First-principles data

orthorhombic MgSnO2 (space group Amm2) was studied in MACE-MPA-0+D3(BJ) (machine-learned potential), where its atomic volume equals 13.5 Å³/atom. Within r2SCAN, orthorhombic FeCo2Pt (space group Pmmm) is found to have a magnetic moment of 1.74 μB per atom. AlSbO4 (space group P3121) was studied in r2SCAN, where its electron band mass equals 0.49 m_0. Within PBEsol, rhombohedral Li2V2O3Te3 (space group R3) (constrained to the Li2Nb2O3Te3 lattice) is found to have a DOS near EF (about ±0.2 eV) of 0.407 states/eV per atom and an electron spin polarization in an energy window around EF of 54.23 %. rhombohedral ScInGa2O6 (space group R3) (biaxially strained by +0.75% in the (0001) plane) was studied in PBEsol, where its atomic volume equals 11.0 Å³/atom. cubic TiSi2 (space group Fm-3m) was studied in PBE (remark: doubtful: the cell is unstable against strain in DFT), where its stiffness matrix element C11 equals -0.51 GPa, its stiffness matrix element C12 equals 129.5 GPa and its stiffness matrix element C44 equals -34.83 GPa. monoclinic MgCd2HgTe4 (space group Cm) (uniaxially strained by -1.2% along [001]) was studied in WC, where its atomic volume equals 34.3 Å³/atom. hexagonal PtAu (space group P-6m2) (biaxially strained by +1.5% in the (0001) plane) was studied in revPBE (remark: without LO-TO splitting), where its highest Γ-point phonon frequency equals 157 1/cm. Within PBEsol, an isolated sheet of HfO2 is found to have a mean NN distance of 2.098 Å, a thickness excluding van der Waals radii of 1.938 Å, an a-axis length of 3.223 Å and a mean O-site bond distance (CN = 3) of 2.098 Å. Hf3ZrS4Se4 (space group P3m1) was studied in PET-OMat-S+D3(BJ) (machine-learned potential), where its atomic volume equals 23.0 Å³/atom. Within PBEsol, trigonal In2CO (space group P3m1) is found to have a formation energy per atom of -0.09 eV/atom. Within rev-vdW-DF2, trigonal ordered GaSe0.75S0.25 (space group P3m1) is found to have a formation energy per atom of -0.59 eV/atom. trigonal CoNi2Cu (space group P3m1) was studied in PBEsol, where its magnetic moment equals 0.66 μB per atom. hexagonal YAgGe (space group P-62m) was studied in PBEsol, where its bulk elastic modulus equals 96 GPa. Within TPSS, Ti2SSe3 (space group P3m1) (remark: doubtful: it includes the strain energy of another functional's geometry) is found to have a formation energy per atom of -1.20 eV/atom. tetragonal ordered Mg0.5Zn0.5O (space group P-4m2) (biaxially strained by -1% in the (001) plane) was studied in LDA, where its E(ε) − E(0) equals 0.795 meV atom⁻¹ and its average in-plane stress (tensile positive) equals -1.037 GPa.